Computed values

Crystal & Symmetry & System & Method & Remark & Vacuum work function [eV] \\
\hline
TiNi4P2 & P42/mnm & (001) surface, 8.8 Å film & r2SCAN+rVV10 & - & 4.8 \\
Nb$_2$W$_2$Mo$_3$(001) slab & C2/m, no. 12 & film 7.0 angstroms in thickness & SG4 & - & 3.7 \\
Au$_2$CuSn$_3$(010) slab & Cmcm, no. 63 & film 11.2 angstroms in thickness & PBEsol & doubtful & 4.3 \\
Mg$_5$Bi & - & thin film exposing the (10-10) face, ~8 Å thick ({11-20} of the parent hexagonal lattice) & PBEsol & - & 3.5 \\
SrNi$_2$Sb$_2$(100) slab & P4/nmm, no. 129 & film 6.7 angstroms in thickness & PBEsol & - & 3.9 \\
TiV$_2$Se$_6$ & - & Bi atom occupying a vanadium lattice site (Bi$_{\mathrm{V}}$) in a sheet, site fraction 1/6 & TM & doubtful & 5.2 \\
NbGe(001) slab & P2$_1$3, no. 198 & film 7.6 angstroms in thickness & OFR2 & - & 4.0 \\
Mg$_6$La$_2$Ge$_3$ & - & thin film exposing the (10-10) face, ca. 7 Å thick, in the ordered crystal's own setting & r2SCAN & - & 3.7 \\
MnPt2Se6 & - & As substituting for Se (next to 1 Mn and 2 Pt) in a sheet, 1 in 18 & PBEsol & - & 5.2 \\
Fe$_2$Pt$_3$(010) slab & Fdd2, no. 43 & film 6.5 angstroms in thickness & r2SCAN & - & 4.8 \\
RuCoCu2Al6 & P3m1 & (11-20) surface, 8.2 Å film & r2SCAN & - & 4.6 \\
CsRu$_2$As$_2$(101) slab & I4/mmm, no. 139 & film 11.6 angstroms in thickness & MGGAC & - & 4.0 \\
ordered ZrNi$_2$In$_{0.5}$Ga$_{0.5}$(10-10) slab & P-3m1, no. 164 & film 10.8 angstroms in thickness & r2SCAN & - & 3.8 \\
AlB$_2$(11-20) slab & P6/mmm, no. 191 & film 4.5 angstroms in thickness & r2SCAN+D3(BJ) & doubtful & 5.0 \\
SrRhBi & P21/m & (100) surface, 10.9 Å film & r2SCAN & - & 3.1 \\
IrPd3 & I4/mmm & (100) surface, 3.9 Å film & vdW-DF-cx & - & 5.1 \\